{"formula": "shorted metal-ferroelectric-metal structure of Pca2_1 Hf0.5Zr0.5O2(001) with Mo(110) as top and bottom electrodes", "case": "8 cation planes thick, ordered alloy, bcc Mo strained to fit the film, abrupt single-domain model, polarization counted from cubic fluorite, with 1/2 O added for each outermost cation at its top interface, polarized toward the top interface, at the interface that the polarization points away from", "xc": "r2SCAN+rVV10", "remark": "not checked against measurements", "2D density of Zr(film)···Mo(electrode) close contacts [per nm²]": 13.9, "closest Zr(film)···Mo(electrode) contact [Å]": 2.95, "average length of interfacial contacts between Zr atoms of the film and Mo atoms of the electrode [Å]": 3.41}